DFT results

Within hybrid DFT (HSE06), an Al–B defect pair (Al_Si–B_Si) in sinoite (disilicon dinitride oxide) (charge -1, spin 1/2, about C1 symmetry, nucleus: N with 1 B at 1.62 Å, 1 Si at 1.77 Å and 1 Al at 1.90 Å, with the most spin) is found to have an isotropic hyperfine parameter A_iso of ¹⁴N of 28.3 MHz, a nitrogen-14 anisotropic hyperfine parameter (A∥ − a)/2 of 39.2 MHz, a C_Q(¹⁴N) of 4.84 MHz, a η_EFG of 0.47, a net unpaired spin inside the atomic Voronoi polyhedron of 0.837 electrons and a s-orbital spin population in the atom's PAW sphere of 0.021 electrons. H₃PO₄-assisted hydrolysis of the Si–N bond in the silicon nitride cluster model Si(NH₂)₃-NHSiH₃ in aqueous solution (1 M etchant, 3 more waters treated explicitly, associative channel) was studied in B3LYP-D4/C-PCM (remark: this method missed its lab check; probably overstates the barrier, as another protonated group would leave first; a lower path may exist; ωB97M-V's Si-N barriers are far below those from measured etch rates), where its rise in G at 25 °C evaluated between the same two points as the ωB97M-V barrier equals 33.3 kJ/mol. An isolated [100] nanowire with a diameter of 0.59 nm, made of Ni (nickel) in Fm3̄m (9-atom repeat unit) was studied in DFT-PBEsol, where its highest atom-resolved magnetic moment equals 0.81 μB, its lowest signed atom-resolved magnetic moment (positive along the largest moment) equals 0.70 μB and its signed sum of atomic magnetic moments in the 9-atom cell equals 6.82 μB. Fe on Hf's site in HfSiO4 in I41/amd (net spin 6 μB at charge 0 and 5 μB at charge -1) was studied in DD-r2SCAN (remark: the spin is unsure; from an extrapolated curve; such barriers missed their lab check, and real ones can be far lower), where its height of the crossing point above the initial-state minimum in the configuration coordinate diagram, hole capture at q = -1 equals 0.00 eV and its Marcus barrier for valence-band hole capture by the -1 charge state equals 0.00 eV. Within B3LYP-D4/C-PCM with no outer waters, the [Bi(C₂H₈N₂)₂(H₂O)₄]³⁺ complex in water (distorted dodecahedral, singlet, ligand bound by 4 amine N; ligand, in any protonation state: ethylenediamine) is found to have a length of the O–H bond to the most positive H atom of 0.971 angstrom, a vibrational ZPE of 855.4 kJ/mol and a number of atoms coordinated to Bi of 8. the decomposition of W(CH₃)₆* to W(CH₂)(CH₃)₅* + H* over silicon-terminated tetragonal WSi₂(112) with preadsorbed chlorine (6.4 atoms/nm²) (1.24 nm² of surface per periodic cell) was studied in harmonic transition-state theory on optB88-vdW//rev-vdW-DF2 (remark: the same calculation in rev-vdW-DF2 missed its lab check on clean surfaces' barriers; the layer has a lower arrangement that the search missed; the surface itself rearranges; the layer rearranges into a higher form than its reference, and a lower one may exist; may include a further rebuilding of the surface; only an estimate, as no saddle converged; may be too fast, as any rise to the separated fragments isn't counted), where its log10 of the reactive sticking coefficient at 300 °C, neglecting site blocking by the layer equals -8.8. Within r2SCAN+rVV10, the ligand transfer F* + Hhfac → hfac* + HF, which hands hfac to the added Al atom (originally bonded to 5 F) on α-AlF3(01-12) with one added AlF3 unit (1.92 nm² cell) is found to have a Bader charge of the reacting Al at the TS of 2.65 e, a Bader charge of the reacting F at the TS of -0.78 e, a Bader charge of the reacting H at the TS of 0.70 e and a Bader charge of the reacting O at the TS of -1.33 e. One Ne atom in a-InGaZnO₄ (at one cell's bottleneck, in a ring of 1 Ga, 1 In, 2 Zn and 4 O atoms, centred 1.48 Å from the nearest atom of the undisturbed glass, closest contact Ne to O 2.21 Å) was studied in PBE0-D3(BJ) on r2SCAN+rVV10 geometries (remark: not checked against measurements; a learned potential made the glass; bonds of the glass change), where its percolation barrier for permeation through the glass, measured from the free gas equals 2.55 eV and its overall diffusion barrier along the optimal minimum-energy path (MEP) through the glass, referenced to the lowest-energy site equals 2.37 eV. Within PBEsol on HSE06 geometries, a F–Hf defect pair (F_O–Hf_Ge) in alpha-quartz germanium(IV) oxide (charge 0, spin 1/2, about C1 symmetry, nucleus: F with 1 Hf at 1.97 Å, part of the defect, 2.41 Å from the atom with the most spin) (remark: this charge is never the stable one) is found to have a net unpaired spin inside the atomic Voronoi polyhedron of 0.109 electrons. An O atom (bonded to 1 In and 2 Ga; 2.98 Å from the defect) at interstitial H (charge -1; as H on metal; nearest metals Ga at 1.7 Å, In at 1.9 Å, Ga at 2.8 Å, Ga at 3.0 Å and Ga at 3.0 Å) in amorphous In-Ga-Zn oxide (In:Ga:Zn = 2:3:1) was studied in LAK on r2SCAN geometries (remark: such values missed their lab check; a learned potential made the glass; usually not the lowest form at this charge; the sign means little, as η is near 1), where its ¹⁷O QCC (C_Q) equals -3.31 MHz. Within DD-PBE0 on HSE06 geometries, a Li–Be defect pair (Li_Ga–Beᵢ) in GaN (gallium mononitride) (charge +1, spin 1/2, about Cs symmetry, nucleus: N with 4 Ga at 1.94 to 1.95 Å, 2.97 Å from the atom with the most spin, mean of 2 alike) is found to have an isotropic hyperfine parameter A_iso of ¹⁴N of 2.89 MHz, a nitrogen-14 anisotropic hyperfine parameter (A∥ − a)/2 of 3.01 MHz, a C_Q(¹⁴N) of 0.29 MHz and a net unpaired spin inside the atomic Voronoi polyhedron of 0.053 electrons. Within DFT (r2SCAN), a near-interface Ge vacancy in HfO₂/Ge(001) (site coordinated to 4 Ge in the Ge layer, 3.2 Å below its upper (001) interface with HfO₂ (interface 1)) (remark: one site in one model; one charge is only metastable; includes a wider rearrangement of the stack; not converged with the cell's size; an unsure charge correction; the same calculation in HSE06 missed its lab check) is found to have an energy of the +1/-1 charge transition level above the valence-band maximum of germanium of 0.27 eV. the reaction SiHCl3* → SiCl3* + H* on Si-terminated PtSi(011) (axes b < a < c) precovered with 3.8 CH3 per nm² (1.58 nm² of surface per periodic cell) was studied in rev-vdW-DF2 (remark: this method missed its lab check on clean surfaces' barriers), where its intrinsic activation energy of the surface step, from the adsorbed reactant equals 0.20 eV, its transition-state level on the energy profile, with the gas-phase reactant as zero equals -0.28 eV and its transition-state energy relative to that on the clean surface, both referenced to the gas phase equals -0.21 eV. the reaction Hf(MeCp)2(CH3)* → Hf(MeCp)2* + CH3* on Si-terminated HfSi(210) (axes b < c < a) was studied in rev-vdW-DF2 (remark: this method puts whole depositions too far uphill), where its energy change of the surface reaction, each species adsorbed on its own equals 0.65 eV. the reaction Zr(C2H5)CpCl2* → Zr(C2H4)CpCl2* + H* on Al-terminated D023-ZrAl3(110) was studied in harmonic transition-state theory on r2SCAN+rVV10//rev-vdW-DF2 (remark: the same calculation in rev-vdW-DF2 missed its lab check on barriers; a bond is so stretched that an adsorbate may be little more than its pieces; the barrier may be too low, as DFT didn't follow the whole path; the barrier may be far too high, as the path may not begin at the reactant's lowest pose), where its decadic logarithm of the forward rate coefficient in s⁻¹ at 200 °C equals 2.7, its decadic logarithm of the forward rate coefficient in s⁻¹ at 300 °C equals 4.5 and its decadic logarithm of the forward rate coefficient in s⁻¹ at 400 °C equals 5.8. La:HfO₂ (polar Pca2_1, 12.5% cation substitution, dopants clustered on adjacent sites, compensating vacancies on 3.12% of O sites) (unclamped Hf₂₈La₄O₆₂ supercell, homogeneous polarization inversion via centrosymmetric Pbcm, O shifting across the cation planes) was studied in DFT-PBEsol (remark: the same calculation in r2SCAN+rVV10 missed its lab check; the polar phase is strongly distorted; real films switch at far lower fields), where its intrinsic coercive field from max. dE/dP along the path, forward switching equals 22.3 MV/cm and its backward intrinsic coercive field (maximum-slope estimate from the switching path) equals 22.2 MV/cm. Within TASK, interstitial O near the a-HfO₂/a-In₂O₃ interface (5.0 Å from interface 2 in a-In₂O₃, coordinated by 2 In and 1 O in the +2 charge state and by 3 In in the -2 charge state) (remark: one site in one model; a metastable level in HSE06; the glass itself may hold the carrier; includes a wider rearrangement of the stack; not converged with the cell's size; the same calculation in HSE06 missed its lab check) is found to have a defect level (-1/-2) above E_V of a-In₂O₃ of 1.12 eV. Within harmonic transition-state theory on RPBE//rev-vdW-DF2, the reaction H2* → 2 H* on Ru/Si-terminated CsCl-type RuSi(110) precovered with 8.2 Cl per nm² (0.97 nm² of surface per periodic cell) (remark: the surface itself rearranges; the layer rearranges into a lower form than its reference; the layer has a lower arrangement that the search missed; the search may have missed a lower arrangement of the layer) is found to have a log10 of the site-normalized backward rate constant in s⁻¹ at unit coverages, 300 °C of 10.2. Co on Si's site near the interface of pseudomorphic Si0.75Ge0.25 on Si(001) (2.1 Å into the Si0.75Ge0.25 from interface 1, at a site bonded to 4 Si) was studied in hybrid DFT (HSE06) (remark: one site in one model; one charge is only metastable; a lower electronic state wasn't relaxed; not converged with the cell's size), where its vertical charge transition level above the Si₀.₇₅Ge₀.₂₅ VBM (charge +1 → 0) equals -0.02 eV, its E_relax after vertical transition (+1 → 0) equals 0.22 eV and its ΔQ (+1/0) equals 2.3 amu^½ Å. Within rev-vdW-DF2, cyclo[C(CH₂CH₃)(SiCl₂)CHCHCHCH]* + * → cyclo[C(CH₂CH₃)(SiCl)CHCHCHCH]* + Cl* on CoSi₂(110) (Co/Si-terminated) (remark: this method missed its lab check) is found to have an intrinsic activation energy of the surface step, from the adsorbed reactant of 0.26 eV. Within r2SCAN on r2SCAN+rVV10 geometries, a surface Zr atom (bonded to 6 O, and to F of the adsorbate; 1.2 Å below the adsorbate-free surface's top heavy atom) beside intact adsorbed CF4 on pristine monoclinic ZrO₂(1̄11) (0.75 nm⁻² coverage) is found to have a net Bader charge of the zirconium atom in the ground state of 2.64 e and a Bader charge on core-ionised Zr, counting the hole's positive charge of 2.67 e. the gas-phase oxidative addition Ru(chd)(CO)2 + H2S → RuH(chd)(SH)(CO)2 (chd: 1,3-cyclohexadiene) was studied in r2SCAN-D4//ωB97X-D3(BJ) (remark: the same calculation in ωB97M-V missed its lab check on activation energies), where its activation enthalpy ΔH‡ at 298 K for the singlet pathway from isolated reactants equals -35.0 kJ/mol. Within r2SCAN+rVV10, the reaction AsH3(g) + CH3* → AsH2* + CH4(g) (exchange with a surface group; the molecule's H atom bonds to the surface group's C atom, and the rest of the molecule stays on the surface) at a surface Al atom on otherwise clean AlSb(110) (a neighbouring Sb bears H, 1.61 nm² cell) is found to have a net Bader charge of the reacting C atom at the saddle point of -0.69 e, a net Bader charge of the reacting As atom at the saddle point of 0.01 e and a net Bader charge of the reacting H atom at the saddle point of 0.18 e. Within HSE06 ΔSCF on r2SCAN+rVV10 geometries, a C atom (bonded to 3 H and N; C-N 1.45 Å; one of 3 alike) of intact adsorbed Hf(NEtMe)4 on α-cristobalite SiO2(101) with 4.9 F per nm² (coverage 0.61 per nm²) (remark: not checked against measurements) is found to have a C 1s core-level shift (CLS) vs. C bonded to 3 H and N in gas-phase TEMAH, averaged over 4 such atoms of 0.39 eV.